NiPd2Sb2 (Ibam, no. 72) was studied in HSE06, where its calculated band-gap energy (incl. SOC) equals 0.00 eV.
Within r2SCAN, Hf3Ta3N (Fd-3m, no. 227) is found to have a calculated band-gap energy (incl. SOC) of 0.00 eV.
Mg2Sn2Bi (P21/m) was studied in HSE06, where its calculated band-gap energy (incl. SOC) equals 0.00 eV.
Within r2SCAN, V2AuGa (P4/nmm) is found to have a calculated band-gap energy (incl. SOC) of 0.00 eV.
Ir7Si (Fm-3m, no. 225) was studied in r2SCAN, where its calculated band-gap energy (incl. SOC) equals 0.00 eV.
Within r2SCAN, HfZr2Zn3 (P4/mmm) is found to have a calculated band-gap energy (incl. SOC) of 0.00 eV.
LaIn2Sn (P4/mmm, no. 123) was studied in r2SCAN, where its calculated band-gap energy (incl. SOC) equals 0.00 eV.
Cs3Pb2CuCl9 (P-3m1, no. 164) was studied in r²SCAN+rVV10, where its calculated band-gap energy (incl. SOC) equals 0.00 eV.
Ta3Zn2N (P4132, no. 213) was studied in r2SCAN, where its calculated band-gap energy (incl. SOC) equals 0.00 eV.
Within r2SCAN, V12FePt3 (Pmmm, no. 47) is found to have a calculated band-gap energy (incl. SOC) of 0.00 eV.
Within r²SCAN+rVV10, SrAu2Sb2 (P21/m, no. 11) is found to have a calculated band-gap energy (incl. SOC) of 0.00 eV.
Within HSE06, ordered HgSe0.5S0.5 (P-4m2, no. 115) is found to have a calculated band-gap energy (incl. SOC) of 0.00 eV.
Within r2SCAN, Y4Ru2Pt (R-3m, no. 166) is found to have a calculated band-gap energy (incl. SOC) of 0.00 eV.
Within HSE06, SrZrBi2 (R-3m) is found to have a calculated band-gap energy (incl. SOC) of 0.00 eV.
Within HSE06, Ba4MgTa10O30 (Imm2) is found to have a calculated band-gap energy (incl. SOC) of 4.06 eV.
SrLaIrO6 (P-31c) was studied in r2SCAN, where its calculated band-gap energy (incl. SOC) equals 0.00 eV.
Within HSE06, NaSr4Sb3O12 (P21/c, no. 14) is found to have a calculated band-gap energy (incl. SOC) of 4.08 eV.
Zr4PtGa (I422) was studied in r2SCAN, where its calculated band-gap energy (incl. SOC) equals 0.00 eV.
Within r2SCAN, Co5Ir3 (Cmmm, no. 65) is found to have a calculated band-gap energy (incl. SOC) of 0.00 eV.
Ac4AsSe2S (P2/m, no. 10) was studied in r²SCAN+rVV10, where its calculated band-gap energy (incl. SOC) equals 0.00 eV.
Within r²SCAN+rVV10, Li4Ba2InBi3 (P-4m2, no. 115) is found to have a calculated band-gap energy (incl. SOC) of 0.00 eV.
Within r2SCAN, HfTi2C3 (Immm, no. 71) is found to have a calculated band-gap energy (incl. SOC) of 0.00 eV.
La6IrIn3 (Pnnm, no. 58) was studied in r2SCAN, where its calculated band-gap energy (incl. SOC) equals 0.00 eV.
Ba4ZnPu3O12 (P-1, no. 2) was studied in r2SCAN, where its calculated band-gap energy (incl. SOC) equals 0.64 eV.
Ti2Pd8Au (C2/m) was studied in r2SCAN, where its calculated band-gap energy (incl. SOC) equals 0.00 eV.
Within r2SCAN, HfPt2Al3 (Pmc21, no. 26) is found to have a calculated band-gap energy (incl. SOC) of 0.00 eV.
YbCdGe (P-62m, no. 189) was studied in HSE06, where its calculated band-gap energy (incl. SOC) equals 0.00 eV.
Within r2SCAN, Ba3Mg2Au4 (C2/m, no. 12) is found to have a calculated band-gap energy (incl. SOC) of 0.00 eV.
Hf2TiC2 (C2/m, no. 12) was studied in r2SCAN, where its calculated band-gap energy (incl. SOC) equals 0.00 eV.
SrMg3Ir2 (P6/mmm, no. 191) was studied in r2SCAN, where its calculated band-gap energy (incl. SOC) equals 0.00 eV.
Sc2Ga3Sn3 (Pmmm, no. 47) was studied in r2SCAN, where its calculated band-gap energy (incl. SOC) equals 0.00 eV.
TiPt7Si2 (I4/mmm, no. 139) was studied in r2SCAN, where its calculated band-gap energy (incl. SOC) equals 0.00 eV.